At the LAK on r²SCAN geometries level, an O atom (neighbours In at 2.17 Å (which has 5 O), In at 2.21 Å (5 O), In at 2.21 Å (5 O), In at 2.25 Å (6 O); 2.99 Å from the defect) at an O vacancy (charge +1; the missing O was bonded to 1 In, 1 Ga and 1 Zn; nearest metals Zn at 1.7 Å, Ga at 2.0 Å, In at 2.2 Å, Ga at 2.8 Å and Zn at 3.5 Å) in amorphous In-Ga-Zn oxide (In:Ga:Zn = 2:1:1) (remark: a learned potential made the glass; it may ionize in a larger cell; this form is never the stable one in HSE06) shows a Ns↑ − Ns↓ in the atom's PAW sphere of 0.004 electrons and a p component of the local spin magnetization in the PAW sphere of 0.041 electrons.